EAM (force field) run on AlW₄Ta₅(110) slab in No. 123, 9.2 Å film finished: surface energy σ = 2.04 J m⁻²